| compound | case | theory | remark | hop distance over the barrier [Å] | max. net displacement of a matrix atom in the diffusion jump [Å] | ETS − E(shallower site) for that single hop at coarser settings [eV] | ΔE‡ for that one hop from the deeper to the shallower site (coarser settings) [eV] |
|---|---|---|---|---|---|---|---|
| Si₅₂N₅₆H₁₆ supercell representing Si-rich amorphous SiN:H with 13 at% H | one NH3 molecule, at one cell's bottleneck, in a ring of 10 Si and 6 N atoms, centred 1.33 Å from the nearest atom of the undisturbed glass, closest contact H to H 1.65 Å | r2SCAN+rVV10 | the glass is a bond-switching model; for the intact gas, which may also react with the glass; a lower path may be missing | 3.4 | 1.5 | 1.40 | 1.59 |
| a-SiO_x with x = 1.5 (simulation cell: Si₄₄O₆₆) | one triplet O2 molecule, at one cell's bottleneck, in a ring of 7 Si and 7 O atoms, centred 2.32 Å from the nearest atom of the undisturbed glass, closest contact O to O 2.50 Å | r2SCAN+rVV10 | the glass is a bond-switching model; the search can miss sites where the gas takes an electron or reacts | 5.1 | 0.4 | 0.57 | 0.58 |